First-principles data

compound	symmetry	case	functional	remark	result	observed
beta-tin	I4_1/amd	(110) face, 10.5 Å film	GGA-PBE	doubtful	mean density of states in a window of roughly ±0.2 eV centred on EF 0.642 states/eV per atom	-
chalcopyrite ZGP	-	Si dopant on a Ge site (Si_Ge), 1 in 8	LDA	-	lattice parameter along the a axis 5.381 angstrom; cell parameter along the c axis 10.59 angstrom; mean dopant-site bond length (CN = 4) 2.256 angstrom; lattice volume change on a per-atom basis -0.571 %	-
rock-salt hafnium monocarbide	-	-	MS2	-	mean density of states in a window of roughly ±0.4 eV centred on EF 0.124 states/eV per atom	-
PtSTe	P3m1	-	SCAN	-	mean density of states in a window of roughly ±0.4 eV centred on EF 0.221 states/eV per atom	-
Bi4GeSnTe8	C2/m	sheet, 1 layer	rVV10	-	EA 4.49 eV	-
wurtzite cadmium telluride	P6_3mc	neutral H interstitial defect (H_i), 36-atom cell	GGA-PBE	-	maximum host-atom displacement 0.573 angstrom	-
beta-dichromium nitride	P-31m	O dopant on a N site (O_N) (site 1 of 2), 1 in 9	LDA	-	mean density of states in a window of roughly ±0.4 eV centred on EF 1.051 states/eV per atom	-
spinel Cu2GeO4	I41/amd	-	GGA-PBEsol	doubtful	mean nearest-neighbour distance 1.842 angstrom; cell parameter along the c axis 9.855 angstrom; average distance between Ge and its 4 nearest neighbours 1.803 angstrom	a = 5.593, c = 9.396 Å (hausmannite type, X-ray diffraction)